First-principles data

orthorhombic BaSr<sub>3</sub>PBr<sub>5</sub> [Imm2] was studied in optB88-vdW (remark: doubtful: it includes the strain energy of another functional's geometry), where its enthalpy of mixing ΔH<sub>mix</sub> from the C2/m end members Sr<sub>4</sub>PBr<sub>5</sub> and Ba<sub>4</sub>PBr<sub>5</sub> equals -16.38 meV/atom.